Compound; Space group; Theory; Result
MnFe(PO₄)₂; P2₁/m; r²SCAN+U; "electron mass parallel to the b-axis 0.71 m₀; m_e* along a 16 m₀"
NaAgSnBr₄; Imma; r²SCAN+rVV10; "electron mass parallel to the b-axis 0.36 m₀; m_e* along a 0.58 m₀; effective electron mass in the c direction 0.76 m₀"
CsThSe₂F; P2₁/m; r²SCAN+rVV10; "electron mass parallel to the b-axis 0.61 m₀; effective electron mass in the c direction 1.1 m₀"
Cs₃Na₃CdBr₈; R3̄m; r²SCAN+rVV10; "conduction-band effective mass parallel to the ab plane 0.46 m₀; effective electron mass in the c direction 0.52 m₀"
Sr₂I₃Br; C2/m; r²SCAN+rVV10; "electron mass parallel to the b-axis 0.50 m₀; electron effective mass along a direction 17° from [101̄] 1.1 m₀; electron effective mass along a direction 8° from [101] 1.7 m₀"
Y₂S₂BrCl; Pmm2; r²SCAN+rVV10; "m_e* along a 0.65 m₀; effective electron mass in the c direction 0.99 m₀; electron mass parallel to the b-axis 1.8 m₀"
C₁₀H₉N₃O₄; P1̄; r²SCAN+rVV10; "m_e* at 4° from a 2.4 m₀; electron effective mass at 7° from the b axis 19 m₀"
Tl2NdTbSe4; P2/m; r²SCAN+rVV10; "m_e* along a 0.44 m₀; electron mass parallel to the b-axis 0.68 m₀; electron effective mass perpendicular to the ab plane 5.6 m₀"
K₄GeBr₆; P4/mnc; r²SCAN+rVV10; "conduction-band effective mass parallel to the ab plane 4.4 m₀; effective electron mass in the c direction 2.2 m₀"
TlPb₂LaBr₈; P2/m; r²SCAN+rVV10; "electron mass parallel to the b-axis 0.36 m₀; electron effective mass at 5° from the c axis 2.0 m₀; effective mass of conduction electrons along a direction inclined 5° to the reciprocal lattice vector a* 18 m₀"
tellurium(VI) oxide; Pnna; DFT-r2SCAN; "effective electron mass in the c direction 0.40 m₀; m_e* along a 0.45 m₀; electron mass parallel to the b-axis 0.54 m₀"
Ba₃CrHf₂O₉; C2/m; r²SCAN+U; "electron mass parallel to the b-axis 0.74 m₀; electron effective mass along a direction 20° from [101] 1.1 m₀"
LiVSi₂O₆ clinopyroxene; C2/c; r²SCAN+U; "m_e* at 5° from a 30 m₀; electron mass parallel to the b-axis 40 m₀"
Na2TiV2Se6; P-1; DFT-r2SCAN; "electron effective mass at 3° from the c axis 2.1 m₀; effective mass of conduction electrons along a direction inclined 19° to the reciprocal lattice vector a* 3.7 m₀; electron effective mass along a direction 21° from [11̄0] 11 m₀"
CdSb₂F₁₂; P1̄; r²SCAN+rVV10; "effective electron mass at 15° to the b* axis 0.60 m₀; m_e* at 7° from a 0.65 m₀; m_e* at 4° from the ab-plane normal 0.76 m₀"
RbLiInF₅; C2/c; DFT-r2SCAN; "electron effective mass at 2° from the c axis 0.61 m₀; effective mass of conduction electrons along a direction inclined 2° to the reciprocal lattice vector a* 0.72 m₀; electron mass parallel to the b-axis 0.73 m₀"
LiScCr2O8; I-4m2; DFT-r2SCAN; "conduction-band effective mass parallel to the ab plane 1.1 m₀; effective electron mass in the c direction 1.1 m₀"
BaCa₃Ge₂; Pmc2₁; DFT-r2SCAN; "m_e* along a 0.14 m₀; effective electron mass in the c direction 0.51 m₀; electron mass parallel to the b-axis 0.61 m₀"
Sr₃Y₂UN₆; C2/m; DFT-r2SCAN; "m_e* at 8° from the ab-plane normal 2.8 m₀; electron mass parallel to the b-axis 3.2 m₀; m_e* at 8° from a 3.5 m₀"
Rb₂LiBaCl₅; Cmc2₁; r²SCAN+rVV10; "effective electron mass in the c direction 0.46 m₀; m_e* along a 0.52 m₀; electron mass parallel to the b-axis 0.54 m₀"
C₁₁H₈N₃NiS₄; P1̄; r²SCAN+rVV10; "electron effective mass along a direction 22° from [11̄0] 14 m₀; electron effective mass along a direction 11° from [011̄] 21 m₀"
Cs₃Cd₂InBr₈; P3̄m1; r²SCAN+rVV10; "conduction-band effective mass parallel to the ab plane 0.36 m₀; effective electron mass in the c direction 2.0 m₀"
Ba2LaRuO6; R-3; DFT-r2SCAN; "conduction-band effective mass parallel to the ab plane 1.1 m₀; effective electron mass in the c direction 1.1 m₀"
CaLaCrWO₆; Pc; r²SCAN+U; "m_e* at 8° from the ab-plane normal 4.0 m₀; m_e* at 8° from a 6.1 m₀; electron mass parallel to the b-axis 6.5 m₀"